First-principles data

We ran r²SCAN on Cl on C's site next to interstitial N in 4H-SiC (P63mc) (4H polytype, charge 0, Cs symmetry, atom: the defect's N, with 3 Si as neighbours) and found that its maximum eigenvalue of the atom's 3×3 on-site Hessian block (all other atoms frozen) is 55.8 eV/Å², its on-site force constant along the intermediate principal axis (all other atoms fixed) is 24.8 eV/Å² and its on-site force constant along the softest direction (all other atoms fixed) is 12.0 eV/Å².